rhombohedral CdHg3Se2Te2 [R3m], (11-20) facet, 4.5 Å thin film; HSE06; calculated VBM–CBM gap: 2.1 eV